Calculated properties

Zn7Pt4Ba3 (No. 2), neutral interstitial Zn (Zn_i), 28-atom supercell / DFT-HSE06 / electronic DOS in a window of about ±0.4 eV centered on the Fermi energy: 0.355 states/eV per atom
Nb6O (No. 12) / vdW-DF3-opt2 / electronic DOS in a window of about ±0.4 eV centered on the Fermi energy: 0.722 states/eV per atom
Ir3Ru3W2 (No. 6) / r2SCAN+SOC / electronic DOS in a window of about ±0.4 eV centered on the Fermi energy: 0.513 states/eV per atom
Bi2O2Te (No. 139), substitutional Ga impurity at the Bi site (Ga_Bi), 1 of 10 replaced / DFT-PBEsol / electronic DOS in a window of about ±0.4 eV centered on the Fermi energy: 0.070 states/eV per atom
CoHf6P2 (No. 157), substitutional Mo impurity at the Hf site (Mo_Hf) (14-fold site), 1 of 18 replaced / DFT-HSE06 / electronic DOS in a window of about ±0.4 eV centered on the Fermi energy: 0.445 states/eV per atom
La3YPo4 (Pm-3m) / LDA+SOC / electronic DOS in a window of about ±0.4 eV centered on the Fermi energy: 0.817 states/eV per atom
Re2Mo2S7Se (No. 6), neutral S vacancy (V_S) (site 1 of 7), 24-atom supercell / r2SCAN+D3(BJ)-ATM / electronic DOS in a window of about ±0.4 eV centered on the Fermi energy: 0.352 states/eV per atom
L12 Ir3Nb, substitutional Ta impurity at the Ir site (Ta_Ir), 1 of 24 replaced / DFT-HSE06 / electronic DOS in a window of about ±0.4 eV centered on the Fermi energy: 0.297 states/eV per atom
Ti3Hf4CN6 (No. 160), substitutional Mo impurity at the Hf site (Mo_Hf) (site 4 of 4), doped with 8.33% molybdenum / DFT-PBEsol / electronic DOS in a window of about ±0.4 eV centered on the Fermi energy: 0.344 states/eV per atom
MgPtIn4 (I4/mcm), Al substituting for Pt, 1 in 4 / DFT-r2SCAN / electronic DOS in a window of about ±0.4 eV centered on the Fermi energy: 0.283 states/eV per atom
Ni2Ti3HfSi4 (No. 38) / HISS / electronic DOS in a window of about ±0.4 eV centered on the Fermi energy: 0.313 states/eV per atom / alloy formation enthalpy from the P4/mbm parent compounds Ti2NiSi2 and Hf2NiSi2: 5.576 meV per atom
SnAg2Au (No. 119), substitutional In impurity at the Ag site (In_Ag) (site 1 of 2), 1 of 16 replaced / optB88-vdW / electronic DOS in a window of about ±0.4 eV centered on the Fermi energy: 0.343 states/eV per atom
VRuFePt (Pmmm), Pd substituting for Pt, 1 in 8 / DFT-PBEsol (remark: doubtful) / electronic DOS in a window of about ±0.4 eV centered on the Fermi energy: 0.887 states/eV per atom / spin polarization near the Fermi level: -18.70 % / cell spin magnetic moment: 11.51 μB / maximum atom-resolved spin moment: 1.914 μB
CdI2-type ZrTe2, substitutional Mo impurity at the Zr site (Mo_Zr), 1 of 9 replaced / rVV10 (remark: doubtful) / electronic DOS in a window of about ±0.4 eV centered on the Fermi energy: 0.384 states/eV per atom / cell spin magnetic moment: 2.262 μB / maximum atom-resolved spin moment: 1.776 μB
RhVSb (No. 216), neutral vanadium vacancy (Vac_V), 24-atom supercell / AM05 / electronic DOS in a window of about ±0.4 eV centered on the Fermi energy: 0.784 states/eV per atom / spin polarization near the Fermi level: 52.82 % / cell spin magnetic moment: 2.977 μB / maximum atom-resolved spin moment: 0.609 μB
Ti3C2Si (P63/mmc), La substituting for Ti (6-fold site), 5.56% La / mBEEF / electronic DOS in a window of about ±0.4 eV centered on the Fermi energy: 0.312 states/eV per atom
CoRhCaP2 (No. 119) / r2SCAN+rVV10 / electronic DOS in a window of about ±0.4 eV centered on the Fermi energy: 0.428 states/eV per atom / spin polarization near the Fermi level: 19.36 % / maximum atom-resolved spin moment: 1.112 μB
CuZnO2 (P3m1) / DFT-PBEsol / electronic DOS in a window of about ±0.4 eV centered on the Fermi energy: 0.772 states/eV per atom / Voigt–Reuss–Hill shear modulus: 30.65 GPa / Young's modulus (Voigt–Reuss–Hill average): 85.97 GPa / elastic stiffness constant C11: 193.9 GPa / elastic stiffness constant C12: 131.8 GPa / elastic stiffness constant C13: 113.2 GPa
Rh2CoGaV12 (No. 202) / DFT-PBEsol / electronic DOS in a window of about ±0.4 eV centered on the Fermi energy: 1.101 states/eV per atom / alloy formation enthalpy from the Pm-3 parent compounds V6GaRh and V6CoRh: 6.189 meV per atom
AlB2-type ScB2 (No. 191) / r2SCAN-L / electronic DOS in a window of about ±0.4 eV centered on the Fermi energy: 0.289 states/eV per atom
Hf2VS6 (No. 162) / rVV10 / electronic DOS in a window of about ±0.4 eV centered on the Fermi energy: 0.431 states/eV per atom / spin polarization near the Fermi level: 85.74 % / maximum atom-resolved spin moment: 1.075 μB
ThAsS (No. 129), neutral As vacancy (V_As), 24-atom supercell / DFT-PBEsol (remark: doubtful) / electronic DOS in a window of about ±0.4 eV centered on the Fermi energy: 0.433 states/eV per atom
Ir3Cr (No. 221), substitutional Ge impurity at the Cr site (Ge_Cr), 1 of 8 replaced / DFT-r2SCAN / electronic DOS in a window of about ±0.4 eV centered on the Fermi energy: 0.685 states/eV per atom / spin polarization near the Fermi level: 31.39 % / maximum atom-resolved spin moment: 2.505 μB
GaZn7La2 (No. 115), neutral Zn vacancy (V_Zn) (site 5 of 5), 30-atom supercell / r2SCAN+SOC / electronic DOS in a window of about ±0.4 eV centered on the Fermi energy: 0.567 states/eV per atom
InZr4C2Se (No. 187) / BLYP / electronic DOS in a window of about ±0.4 eV centered on the Fermi energy: 0.274 states/eV per atom
InAgZr2 (No. 123), substitutional Cd impurity at the Ag site (Cd_Ag), 1 of 8 replaced / DFT-r2SCAN / electronic DOS in a window of about ±0.4 eV centered on the Fermi energy: 0.765 states/eV per atom
NiFe (P63/mmc), Mn substituting for Ni, 1 in 18 / DFT-r2SCAN / electronic DOS in a window of about ±0.4 eV centered on the Fermi energy: 0.879 states/eV per atom / spin polarization near the Fermi level: -65.90 % / maximum atom-resolved spin moment: 3.539 μB
Zr3Y5N8 (No. 166), substitutional Bi impurity at the Zr site (Bi_Zr), 1 of 6 replaced / r2SCAN+D3(BJ)+SOC / electronic DOS in a window of about ±0.4 eV centered on the Fermi energy: 0.182 states/eV per atom
YPdGa2 (Cmcm), neutral Y-on-Pd antisite, 32-atom cell / DFT-PBEsol / electronic DOS in a window of about ±0.4 eV centered on the Fermi energy: 0.440 states/eV per atom
MoSi5C6 (No. 156), neutral Si vacancy (V_Si) (site 3 of 5), 48-atom supercell / GFN1-xTB (tight binding) / electronic DOS in a window of about ±0.4 eV centered on the Fermi energy: 0.270 states/eV per atom
Au3Pd3V2 (No. 69) / DFT (LDA) / electronic DOS in a window of about ±0.4 eV centered on the Fermi energy: 1.138 states/eV per atom / spin polarization near the Fermi level: 86.36 % / maximum atom-resolved spin moment: 2.081 μB
GaInS2 (No. 140), neutral S vacancy (V_S), 32-atom supercell / DFT-PBEsol / electronic DOS in a window of about ±0.4 eV centered on the Fermi energy: 0.113 states/eV per atom